Task: estimate the DFT (r2SCAN) result for the point defect Cd_Ag (next to 8 Ca) in Ag₅Ca₆Ir (C2/m, No. 12) (sublattice concentration 1/15).
Answer: a-axis lattice constant 5.110 angstrom, lattice parameter b 15.38 angstrom, cell length c 7.344 angstrom, doped-site bond distance d_avg, averaged over the 8 nearest neighbours 3.193 angstrom and change in average atomic volume 0.458 %